Q: What does r2SCAN+D3(BJ)-ATM give for the (10-10) Hf3Ir3GaGe2 surface in P-62m (film 22.5 angstroms in thickness)?
A: The electronic DOS in a window of about ±0.2 eV centered on the Fermi energy is 0.408 states/eV per atom.

Task: estimate the BEEF-vdW result for the (110) Ru2NiGeSi2 surface in P4/mmm (film 6.3 angstroms in thickness).
Answer: electronic DOS in a window of about ±0.2 eV centered on the Fermi energy 0.494 states/eV per atom

Q: What does r2SCAN+SOC give for the (110) ScZrZn2 surface in Fm-3m (film 11.6 angstroms in thickness)?
A: The electronic DOS in a window of about ±0.2 eV centered on the Fermi energy is 0.841 states/eV per atom.

Q: What does DFT (LDA) give for the (110) ZrTaRu surface in I4mm (film 11.3 angstroms in thickness)?
A: The electronic DOS in a window of about ±0.2 eV centered on the Fermi energy is 0.846 states/eV per atom.

Q: What does r2SCAN+D3(BJ)-ATM give for the (10-11) Y3Se2 surface in R-3c (film 5.7 angstroms in thickness)?
A: The electronic DOS in a window of about ±0.2 eV centered on the Fermi energy is 0.859 states/eV per atom.

Q: What does DFT-PBEsol give for the (001) surface of TaIrSi in Pnma (14.5 Å film)?
A: The electronic DOS in a window of about ±0.2 eV centered on the Fermi energy is 0.613 states/eV per atom.

Q: What does HISS give for Mg5Zn in R32?
A: The electronic DOS in a window of about ±0.2 eV centered on the Fermi energy is 0.286 states/eV per atom.

Q: What does DFT-PBEsol give for a (101) film of W2Mo (about 12 Å thick ({310} on the underlying cubic axes), with Ta for the outermost W)?
A: The electronic DOS in a window of about ±0.2 eV centered on the Fermi energy is 0.617 states/eV per atom.

Task: estimate the DFT-PBEsol result for a (100) slab of LaPtRhGe2 (≈8-Å-thick layer with the outermost Pt substituted by Ni, indices in the ordered crystal's lattice basis).
Answer: electronic DOS in a window of about ±0.2 eV centered on the Fermi energy 0.695 states/eV per atom

Task: estimate the mBEEF result for the (001) CaLa2Zn surface in Immm (film 12.3 angstroms in thickness).
Answer: electronic DOS in a window of about ±0.2 eV centered on the Fermi energy 1.320 states/eV per atom

Task: estimate the DFT-PBEsol result for a (100) slab of Fe2CoPdNi2 (≈11-Å-thick layer with the outermost Ni substituted by Ir, indices in the ordered crystal's lattice basis).
Answer: electronic DOS in a window of about ±0.2 eV centered on the Fermi energy 0.990 states/eV per atom, spin polarization near the Fermi level -46.50 % and maximum local spin moment 2.996 Bohr magnetons

Q: What does TM give for the (001) K2NbCl2Br4 surface in C2/m (film 11.8 angstroms in thickness)?
A: The electronic DOS in a window of about ±0.2 eV centered on the Fermi energy is 1.142 states/eV per atom.

Task: estimate the DFT (r2SCAN) result for the (001) MoIr2 surface in Cmcm (film 10.9 angstroms in thickness).
Answer: electronic DOS in a window of about ±0.2 eV centered on the Fermi energy 0.856 states/eV per atom

Q: What does r2SCAN+SOC give for the (11-20) TiTa2NbMo4 surface in R-3m (film 6.8 angstroms in thickness)?
A: The electronic DOS in a window of about ±0.2 eV centered on the Fermi energy is 1.017 states/eV per atom.

Task: estimate the DFT (r2SCAN) result for the (100) surface of BaMn2Ge2 in I4/mmm (4.0 Å film).
Answer: electronic DOS in a window of about ±0.2 eV centered on the Fermi energy 0.593 states/eV per atom, spin polarization near the Fermi level -36.24 % and maximum local spin moment 3.751 Bohr magnetons

Q: What does r2SCAN-L give for VNi2Ge in P21/m?
A: The electronic DOS in a window of about ±0.2 eV centered on the Fermi energy is 0.745 states/eV per atom.

Task: estimate the rev-vdW-DF2 result for the (100) SrAuP surface in I41md (film 10.7 angstroms in thickness).
Answer: electronic DOS in a window of about ±0.2 eV centered on the Fermi energy 0.265 states/eV per atom

Q: What does hybrid DFT (HSE06) give for the (101) Sc3Ru2Co surface in P4/mmm (film 11.9 angstroms in thickness)?
A: The electronic DOS in a window of about ±0.2 eV centered on the Fermi energy is 0.550 states/eV per atom.

Task: estimate the HSEsol result for the (110) MgScNi surface in P4/mmm (film 9.0 angstroms in thickness).
Answer: electronic DOS in a window of about ±0.2 eV centered on the Fermi energy 0.556 states/eV per atom

Q: What does r2SCAN+SOC give for the (10-10) Mg3Y3AuCu2 surface in P-62m (film 19.2 angstroms in thickness)?
A: The electronic DOS in a window of about ±0.2 eV centered on the Fermi energy is 0.859 states/eV per atom.

Task: estimate the DFT (LDA) result for a 2D sheet of NbMoS3Se in Pm (1-layer slab).
Answer: electronic DOS in a window of about ±0.2 eV centered on the Fermi energy 0.607 states/eV per atom

Task: estimate the MS1 result for the (100) NbNiAl2 surface in I-4m2 (film 3.8 angstroms in thickness).
Answer: electronic DOS in a window of about ±0.2 eV centered on the Fermi energy 0.489 states/eV per atom

Task: estimate the mBEEF result for Mg2Hf2Ti in I4/mmm.
Answer: electronic DOS in a window of about ±0.2 eV centered on the Fermi energy 0.672 states/eV per atom

Q: What does hybrid DFT (HSE06) give for the (110) RuNi2Ga3 surface in P4/mmm (film 8.5 angstroms in thickness)?
A: The electronic DOS in a window of about ±0.2 eV centered on the Fermi energy is 0.281 states/eV per atom.

Task: estimate the hybrid DFT (HSE06) result for the (010) TaNiGe surface in Pnma (film 5.6 angstroms in thickness).
Answer: electronic DOS in a window of about ±0.2 eV centered on the Fermi energy 0.463 states/eV per atom

Q: What does DFT-PBEsol give for ordered Sr0.5Ca0.5AuZn in P-3m1?
A: The electronic DOS in a window of about ±0.2 eV centered on the Fermi energy is 0.588 states/eV per atom.

Q: What does DFT (r2SCAN) give for the (010) surface of Ru3Co2Cu in Amm2 (5.2 Å film) (remark: doubtful)?
A: The electronic DOS in a window of about ±0.2 eV centered on the Fermi energy is 0.939 states/eV per atom, the spin polarization near the Fermi level is -7.17 % and the maximum local spin moment is 2.100 Bohr magnetons.

Q: What does DFT-PBEsol give for the (110) surface of Co2PtCu2 in Immm (4.2 Å film)?
A: The electronic DOS in a window of about ±0.2 eV centered on the Fermi energy is 0.962 states/eV per atom, the spin polarization near the Fermi level is -61.39 % and the maximum local spin moment is 1.821 Bohr magnetons.

Task: estimate the DFT (r2SCAN) result for the (110) B1 InAs surface (film 12.0 angstroms in thickness).
Answer: electronic DOS in a window of about ±0.2 eV centered on the Fermi energy 0.463 states/eV per atom

Task: estimate the HSEsol result for Y3ScAl4 in P4/mmm.
Answer: electronic DOS in a window of about ±0.2 eV centered on the Fermi energy 0.273 states/eV per atom

Q: What does DFT (r2SCAN) give for the (110) CaY2Cu surface in P4/mmm (film 7.4 angstroms in thickness)?
A: The electronic DOS in a window of about ±0.2 eV centered on the Fermi energy is 0.913 states/eV per atom.

Task: estimate the DFT-PBEsol result for the (100) GaAl2PAs2 surface in Immm (film 5.4 angstroms in thickness).
Answer: electronic DOS in a window of about ±0.2 eV centered on the Fermi energy 0.481 states/eV per atom